DFT results

compound & symmetry & experimental value & method & result \\
\hline
pentaniobium trisilicide & No. 193 & a = 7.52, c = 5.24 Å (D8_8) & r²SCAN & a 7.555 Å; cell parameter along the c axis 5.253 Å \\
RbGeF$_2$Cl & No. 11 & - & HSE & a 5.688 Å; unit-cell edge length b 6.248 Å; cell parameter along the c axis 7.561 Å; ρ 2.995 g/cm³; mean nearest-neighbor separation 2.158 Å; cell angle beta (conventional cell) 107.2 degrees \\